| Crystal | Symmetry | System | Functional | Remark | Result |
|---|---|---|---|---|---|
| Ti₁₀BSb₆ | P3̄1m | - | DFT (r2SCAN) | - | net moment 0.00 μB per atom |
| (101̄0)-oriented Ba₂GaTaO₆ surface | P6₃mc | - | DFT (r2SCAN) | - | surface energy 1.10 J/m² |
| (110)-oriented Ag₂ZnSiTe₄ surface | I4̄ | - | DFT (r2SCAN) | - | surface energy 0.42 J/m² |
| W₂TeSe₃ | P3m1 | elements: metals | r²SCAN+rVV10 | - | energy of the cheapest swap of two unlike atoms 7.31 eV |
| La₁₆MnIr₁₅O₄₈ | P1̄ | - | DFT (r2SCAN) | the magnetic order is undecided | net moment 0.05 μB per atom |
| La₃VO₇ | P6₃ | Ca substituting for La | r²SCAN, against HSE06's band edges | - | defect's acceptor level, above the valence-band top 1.08 eV; defect's deepest level, from the nearer band edge 1.08 eV |
| La4CuAlAs2F2 | P63/mmc | - | DFT (r2SCAN) | - | energy of formation -2.01 eV per atom |
| BiO2 | C2/c | - | DFT (r2SCAN) | - | density 9.33 g/cm³; cohesive energy 3.75 eV/atom |
| (211)-oriented LiNiSn surface | F4̄3m | ISPIN = 1 | DFT (r2SCAN) | - | surface energy 0.66 J/m² |
| InVO₂F₄ | P2₁/m | - | r²SCAN+rVV10 | - | energy of formation -2.69 eV per atom |
| Li₂Sc₃Zr₅N₉ | P2/m | - | DFT (r2SCAN) | - | shear modulus 145 GPa; Young's modulus 350 GPa |
| Li₂WO₄·H₂O | Ama2 | - | DFT (r2SCAN) | - | electron self-trapping energy 1.20 eV; depth of the self-trapped electron's level 2.58 eV; depth of the level of an electron self-trapped on W 2.58 eV |